Simulation summary

α-AlF3 in R-3c, As on Al's site | HSE | nearest-neighbor As-F distance (charge state +2): 1.73 Å | displacement of As from the lattice site in charge state +2: 0.00 Å | nearest-neighbor As-F distance (charge state 0): 1.99 Å | displacement of As from the lattice site in charge state 0: 0.01 Å | nearest-neighbor As-F distance (charge state -1): 2.04 Å | displacement of As from the lattice site in charge state -1: 0.01 Å
rutile magnesium fluoride, As(F) | HSE (remark: this charge state isn't settled) | nearest-neighbor As-F distance (charge state +4): 1.80 Å | displacement of As from the lattice site in charge state +4: 1.36 Å | nearest-neighbor As-F distance (charge state +3): 1.79 Å | displacement of As from the lattice site in charge state +3: 1.44 Å | nearest-neighbor As-F distance (charge state +2): 1.88 Å | displacement of As from the lattice site in charge state +2: 1.14 Å